Simulation summary

## amorphous InGaZnO4 with 6.9 OH per nm², Cl atom (in AlClHO; bonded to Al) of the adsorbed product of the step O-AlCl2* + H2O → O-AlCl(OH)* + HCl (earlier: AlCl3 monomer binds at O-H and loses Cl as HCl), coverage 0.86 per nm²
PBEsol ΔSCF on r2SCAN+rVV10 geometries results
remark: not checked against measurements; one small patch, and a learned potential made the glass; the surface is metastable, as it has a lower form; the product may have lower forms
Cl 2p3/2 core-level shift with respect to Al-bound Cl in gaseous AlCl₃: -2.89 eV

## gaseous CdCl2, name: cadmium dichloride
CCSD(T)//ωB97X-D3(BJ) results
remark: not checked against measurements
adiabatic IP: 11.36 eV
EA_vert: 0.61 eV
EA_adiab: 1.51 eV
vertical detachment energy of the anion: 2.64 eV

## hydroxylated m-HfO₂(-111) with 2.3 terminal and 2.3 bridging OH groups per nm², reaction O-MoCl4* + H2O → O-MoCl3(OH)* + HCl (co-reactant's ligand exchange; following O-H* + MoCl5 → O-MoCl4* + HCl; the grafted Mo is bonded to two O of the surface), 1.31 nm² cell
transition-state theory on rev-vdW-DF2//r2SCAN+rVV10 results
remark: r2SCAN+rVV10 missed its lab check on barriers; a higher saddle may lie on the way; the barrier may be largely the molecule's release from another site
log₁₀ of the rate of crossing the barrier from the gas, per free site, in s⁻¹, at p = 1 Torr and T = 300 °C: -4.0
log₁₀ of the rate of crossing the barrier from the gas, per free site, in s⁻¹, at p = 1 Torr and T = 400 °C: -3.1
log10 k_ads→TS (k in s⁻¹) at 100 °C: -12.3
log10 k_ads→TS (k in s⁻¹) at 200 °C: -6.9
log10 k_ads→TS (k in s⁻¹) at 300 °C: -3.4
log10 k_ads→TS (k in s⁻¹) at 400 °C: -1.0

## gas-phase dissociative ionization e⁻ + MoCl3(NMe2) → MoCl2(NMe2)⁺ + Cl + 2 e⁻
PBE0-D3(BJ)//ωB97X-D3(BJ) results
remark: not checked against measurements
thermodynamic threshold energy at 0 K: 11.05 eV

## isolated As⁰–Cd⁰ atom pair, lowest electronic state found, the interaction energy over the bare nuclei's repulsion
scalar-relativistic r2SCAN results
remark: not checked against measurements
Coulomb screening factor for atoms 2.2 Å apart: 4.44e-05
Coulomb screening factor for atoms 2.4 Å apart: -1.53e-05
Coulomb screening factor for atoms 2.6 Å apart: -4.3e-05

## Ta_5 on clean distorted-cubic TaN(100), unreacted with the surface
RPBE results
remark: the same calculation in r2SCAN+rVV10 missed its lab check; rests on an intact structure that is metastable against reacting with the surface; a soft, vacancy-free slab, unlike the real crystal
energy of the heaped or upright form less the flat-lying form: -0.08 eV

## CH₃NCH* on Al-terminated RuAl(100)
r2SCAN+rVV10//rev-vdW-DF2 results
remark: the same calculation in rev-vdW-DF2 missed its lab check
reaction energy to form it from the gases CH₄, NH₃ and H₂: 2.25 eV

## antipolar orthorhombic ZrO₂ (Pbca) with 12.5 cat.% Y, 6.25 cat.% Si and charge-compensating oxygen vacancies (3.12% of O sites), stress-free, one quasi-random Zr26Y4Si2O62 cell
r2SCAN+rVV10 results
remark: not checked against measurements
smallest pseudocubic lattice constant: 5.074 angstrom
intermediate-length cell edge in the pseudocubic setting: 5.123 angstrom
longest pseudocubic lattice parameter: 5.251 angstrom

## wurtzite Al₀.₇₅Sc₀.₂₅N alloyed with La at 16.7% of the cation sites, (0001) film at -2% biaxial strain, one quasi-random Al28Sc12La8N48 cell, uniform polarization reversal through the layered hexagonal structure
DFT (PBEsol) results
remark: not checked against measurements
ferroelectric switching barrier: 363.7 meV per formula unit
reaction energy of polarization switching, E_final − E_initial, without dopant rearrangement: -6.3 meV per formula unit
ferroelectric polarization P_s along c, half of the total reversal 2P_s: 113.7 μC/cm2

## BuSH adsorbed on hydroxylated monoclinic ZrO2(-111), with 4.5 bridging OH per nm², coverage 0.75 per nm², intact
rev-vdW-DF2//r2SCAN+rVV10 results
remark: not checked against measurements; at best metastable, as a reacted form is lower in r2SCAN+rVV10; a bond of the surface opens
adsorption energy, defined as E(adsorbate/surface) − E(surface) − E(free adsorbate): -0.98 eV

## PO* dissociation to O* and P* on the Si-terminated Mo₃Si(110) surface
RPBE//rev-vdW-DF2 results
remark: the saddle has no imaginary mode on a rigid slab
activation barrier relative to the adsorbed reactant: 0.19 eV

## one added water molecule (whole or as two hydroxyls) in amorphous In-Ga-Zn oxide (In:Ga:Zn = 5:1:3), at a site beside a void where it rests at charge 0 as two hydroxyls, with O bonded to Zn at 2.06 Å, In at 2.23 Å, In at 2.24 Å, and O bonded to Zn at 2.08 Å, In at 2.15 Å, In at 2.51 Å
HSE06 (relaxed in HSE06) results
remark: a learned potential made the glass; not checked against measurements, and a related check on crystals missed; one site in one model
relative energy of the two-OH form (intact molecule taken as zero): -0.30 eV

## clean Mo(110), MoCl5 adsorbed on a full inhibitor layer of diethyl disulfide (bound by Et2S2 → 2 C2H5S*; 2.6 per nm²), 1.54 nm² cell, gas at 10 Pa
transition-state theory on optB88-vdW//r2SCAN+rVV10 results
remark: not checked against measurements; the adsorbed precursor is ionized, so this holds only at about one per cell; with estimated vibrations
log10 of the equilibrium fractional coverage by the intact molecule at 400 °C, ignoring reactions: 0.0

## O-site F in amorphous In-Zn mixed oxide ([In]:[Zn] = 5:1), at an O site originally bonded to Zn at 1.86 Å, Zn at 1.98 Å, In at 2.04 Å, Fermi level at the conduction band minimum, against ½F2 and ½O2
DFT (r2SCAN) results
remark: a learned potential made the glass; not checked against measurements; one site in one model
defect formation energy E^f[X^q] for q = +1: -1.85 eV

## amorphous In-Ga-Zn oxide (In:Ga:Zn = 1:3:6), In atom (neighbours O at 2.08, 2.15, 2.17, 2.17 and 2.25 Å; nearest metal Zn at 3.04 Å; 5.01 Å from the defect) at an O vacancy (charge +1; the missing O was bonded to 1 In and 2 Zn; nearest metals In at 2.0 Å, Zn at 2.5 Å, Zn at 2.9 Å, Zn at 2.9 Å and Zn at 3.0 Å)
HSE06 on r2SCAN geometries results
remark: a learned potential made the glass; it may ionize in a larger cell; this form is never the stable one in HSE06
spin-up minus spin-down s-electron count in the atomic PAW sphere: 0.009 electrons
atomic p spin population (PAW sphere): 0.006 electrons
on-site d spin population (PAW sphere): 0.002 electrons

## twin boundary on (201) in MnP-type NiSi
RPBE results
remark: not checked against measurements
grain boundary energy: 0.703 J/m2